Compound & Symmetry & Case & Theory & Remark & Result \\
\hline
CoFe$_2$ & No. 69 & - & LDA & - & DOS near E$_F$ (about ±0.2 eV) 0.950 states/eV per atom; Fermi-surface average of v$_F$ 3.192 10⁵ m/s; spin polarization around the Fermi energy -29.17 %; largest on-site spin moment 2.401 μ_B \\
CuNiTe2 & P-3m1 & (10-10) surface, 7.2 Å film & PBE & - & DOS near E$_F$ (about ±0.2 eV) 0.912 states/eV per atom \\
NbSiAs & P4/nmm & (100) surface, 5.2 Å film & PBE & - & DOS near E$_F$ (about ±0.2 eV) 0.781 states/eV per atom \\
MoTe$_4$W & No. 31 & 2D sheet, 1-layer & LDA & - & DOS near E$_F$ (about ±0.2 eV) 0.197 states/eV per atom \\
CdPb & No. 187 & - & WC & - & DOS near E$_F$ (about ±0.2 eV) 0.452 states/eV per atom \\
CoNiGeSi & Pmc21 & (010) surface, 11.6 Å film & r2SCAN & - & DOS near E$_F$ (about ±0.2 eV) 0.335 states/eV per atom \\
TaVP2 & Imm2 & - & PBE & doubtful & DOS near E$_F$ (about ±0.2 eV) 0.228 states/eV per atom \\
1T-PtSe$_2$ & - & 2D sheet, 5-layer & PBE+D3(BJ) & doubtful & DOS near E$_F$ (about ±0.2 eV) 0.198 states/eV per atom \\